Q: What does HSE06 hybrid DFT give for tin incorporated on the titanium sublattice in anatase titanium dioxide (I4_1/amd) (M_tot = 1 μ_B at q = +1, M_tot = 0 μ_B at q = 0) (remark: the host also self-traps holes; such energies were too low in their lab check)?
A: The vertical photoionization energy for hole emission from charge state +1 is 1.95 eV.

Q: What does r2SCAN meta-GGA give for carbon incorporated on the oxygen sublattice in cubic indium(III) oxide (total spin moment of 1 μB in the +5 charge state and 0 μB in the +4 charge state, with a metastable structure in the +4 charge state) (remark: it has rearranged away from the named sites; one charge is never the lowest (negative U); the same atoms are lower as another defect; an unsure charge correction; such energies were too low in their lab check)?
A: The E_abs for electron photoemission to the conduction band from q = +4 (vertical) is 1.61 eV.